compound & symmetry & theory & result \\
\hline
ordered HgS0.75Se0.25 & I4/mmm & optB88-vdW & elastic modulus C33 94.49 GPa; elastic modulus C44 19.98 GPa; VRH Poisson's ratio 0.362; vL (polycrystal) 3.200 km s⁻¹; speed of sound (shear waves, polycrystal) 1.489 km s⁻¹; ΘD (elastic) 176.2 K \\
HfAu4 intermetallic & I4/m & DFT (PBEsol) & elastic modulus C33 209.8 GPa; elastic modulus C44 73.96 GPa; VRH Poisson's ratio 0.378; vL (polycrystal) 3.600 km s⁻¹; speed of sound (shear waves, polycrystal) 1.593 km s⁻¹; ΘD (elastic) 206.6 K \\
YTa2Si2C & P4/mmm & DFT (PBEsol) & elastic modulus C33 237.8 GPa; elastic modulus C44 65.85 GPa; directionally averaged bare plasma frequency 3.289 eV; basal-plane Drude plasma energy ħω_p 3.600 eV; Drude ħω_p (c-axis component) 2.555 eV; (ρλ)_avg over directions 19.55 10⁻¹⁶ Ω m² \\
zirconium titanium niobium nitride (ZrTiNbN3) & P3m1 & DFT (PBEsol) & elastic modulus C33 466.0 GPa; elastic modulus C44 219.1 GPa; VRH Poisson's ratio 0.260; vL (polycrystal) 8.506 km s⁻¹; speed of sound (shear waves, polycrystal) 4.843 km s⁻¹; ΘD (elastic) 731.4 K \\
MgCdGe2As4 & I-4 & DFT (PBEsol) & elastic modulus C33 73.83 GPa; elastic modulus C44 36.80 GPa; VRH Poisson's ratio 0.302; vL (polycrystal) 4.395 km s⁻¹; speed of sound (shear waves, polycrystal) 2.339 km s⁻¹; ΘD (elastic) 267.0 K \\
Ti2Ni2GeSi & P4mm & DFT (PBEsol) & elastic modulus C33 333.5 GPa; elastic modulus C44 80.97 GPa; directionally averaged bare plasma frequency 2.119 eV; basal-plane Drude plasma energy ħω_p 2.126 eV; Drude ħω_p (c-axis component) 2.106 eV; (ρλ)_avg over directions 27.25 10⁻¹⁶ Ω m² \\
palladium nickel indium antimonide (PdNi2InSb) & P3m1 & DFT (PBEsol) & elastic modulus C33 237.1 GPa; elastic modulus C44 51.55 GPa; VRH Poisson's ratio 0.339; vL (polycrystal) 4.685 km s⁻¹; speed of sound (shear waves, polycrystal) 2.312 km s⁻¹; ΘD (elastic) 306.0 K \\
HfV3S6 & R-3 & HSE03 & elastic modulus C33 111.9 GPa; elastic modulus C44 32.51 GPa; largest normal-mode wavenumber at the simulation cell's Brillouin-zone center 431.0 cm-1; VRH Poisson's ratio 0.218; vL (polycrystal) 4.314 km s⁻¹; speed of sound (shear waves, polycrystal) 2.591 km s⁻¹ \\
Rh2PdZn3 intermetallic & P4/mmm & HSE06 hybrid DFT & elastic modulus C33 236.4 GPa; elastic modulus C44 94.96 GPa; VRH Poisson's ratio 0.309; vL (polycrystal) 5.106 km s⁻¹; speed of sound (shear waves, polycrystal) 2.686 km s⁻¹; ΘD (elastic) 374.4 K \\
tungsten titanium silicide (WTiSi4) & P4/nmm & DFT (PBEsol) & elastic modulus C33 382.2 GPa; elastic modulus C44 192.3 GPa; VRH Poisson's ratio 0.226 \\
Ga3B2Bi5 & I-4m2 & DFT (PBEsol) & elastic modulus C33 79.43 GPa; elastic modulus C44 31.83 GPa; VRH Poisson's ratio 0.295; vL (polycrystal) 3.303 km s⁻¹; speed of sound (shear waves, polycrystal) 1.780 km s⁻¹; ΘD (elastic) 197.4 K \\
Pt6Ge2Si & P-62m & DFT (PBEsol) & elastic modulus C33 234.7 GPa; elastic modulus C44 80.93 GPa; VRH Poisson's ratio 0.401; vL (polycrystal) 4.096 km s⁻¹; speed of sound (shear waves, polycrystal) 1.662 km s⁻¹; ΘD (elastic) 227.8 K \\
barium silver gold arsenide (Ba2AgAuAs2) & P-6m2 & DFT (PBEsol) & elastic modulus C33 71.60 GPa; elastic modulus C44 29.57 GPa; VRH Poisson's ratio 0.252; vL (polycrystal) 3.646 km s⁻¹; speed of sound (shear waves, polycrystal) 2.100 km s⁻¹; ΘD (elastic) 232.6 K \\
Hf3STe5 & P3m1 & rVV10 & elastic modulus C33 40.77 GPa; elastic modulus C44 12.08 GPa; VRH Poisson's ratio 0.238 \\
RhCu2Al2 intermetallic & P3m1 & DFT (PBEsol) & elastic modulus C33 278.4 GPa; elastic modulus C44 39.44 GPa; VRH Poisson's ratio 0.338; vL (polycrystal) 5.573 km s⁻¹; speed of sound (shear waves, polycrystal) 2.756 km s⁻¹; ΘD (elastic) 380.4 K \\
Zr4AlSn & I422 & DFT (PBEsol) & elastic modulus C33 212.2 GPa; elastic modulus C44 87.83 GPa; directionally averaged bare plasma frequency 3.250 eV; basal-plane Drude plasma energy ħω_p 3.229 eV; Drude ħω_p (c-axis component) 3.290 eV; (ρλ)_avg over directions 15.65 10⁻¹⁶ Ω m² \\